Calculated properties

When VMo2C2 in R-3m is calculated with r2SCAN, the superconducting gap variation across the Fermi surface (r2SCAN, SOC-corrected where applicable) is 50 %, the clean-limit London penetration depth (r2SCAN, with any spin-orbit correction) is 50 nm, the ξ_clean (r²SCAN, incl. spin-orbit coupling correction, if any) is 59 nm, the electron–phonon coupling constant times mean square phonon energy (r2SCAN, including any spin–orbit correction) is 862 meV² and the r2SCAN logarithmically averaged phonon energy ħω_log, with the spin-orbit coupling correction if any is 25.3 meV.

When LaSi2 in P42/mmc is calculated with r2SCAN, the superconducting gap variation across the Fermi surface (r2SCAN, SOC-corrected where applicable) is 24 %, the clean-limit London penetration depth (r2SCAN, with any spin-orbit correction) is 61 nm, the ξ_clean (r²SCAN, incl. spin-orbit coupling correction, if any) is 117 nm, the electron–phonon coupling constant times mean square phonon energy (r2SCAN, including any spin–orbit correction) is 449 meV² and the r2SCAN logarithmically averaged phonon energy ħω_log, with the spin-orbit coupling correction if any is 20.0 meV.